An O atom (bonded to 3 Ga; 2.64 Å from the defect) at interstitial H (charge +1; as a hydroxyl; nearest metals Ga at 2.3 Å, In at 2.5 Å, In at 2.5 Å, Ga at 2.7 Å and Ga at 2.9 Å) in amorphous In-Ga oxide (In:Ga = 1:2) was studied in HSE06 on r2SCAN geometries (remark: such values missed their lab check; a learned potential made the glass), where its quadrupole coupling C_Q of ¹⁷O equals 5.33 MHz. Within r2SCAN + SOC, hexagonal La7Rh3 (space group P6_3mc) (structure optimized with r2SCAN) is found to have a product ρλ of resistivity and mean free path (constant mean free path, along a) of 35.6 ×10⁻¹⁶ Ω m², a product ρλ of resistivity and mean free path (constant mean free path, along c) of 22.8 ×10⁻¹⁶ Ω m² and a product ρλ of resistivity and mean free path (constant mean free path, from the conductivity's mean over directions) of 30.0 ×10⁻¹⁶ Ω m².